Computed values

formula	system	functional	remark	result
m-HfO2	vanadium on the hafnium site, q = 0, S = 1/2, approximately C1 symmetry	DD-PBE0 on HSE06 geometries	-	total hafnium spin population 0.01 electrons; total oxygen spin population -0.03 electrons; total vanadium spin population 1.02 electrons
zircon-type HfSiO4	phosphorus on the silicon site next to phosphorus on the silicon site, q = +1, S = 1/2, approximately C1 symmetry	PBEsol on HSE06 geometries	this charge is never the stable one	total hafnium spin population 0.07 electrons; total oxygen spin population 0.48 electrons; total phosphorus spin population 0.44 electrons; total silicon spin population 0.01 electrons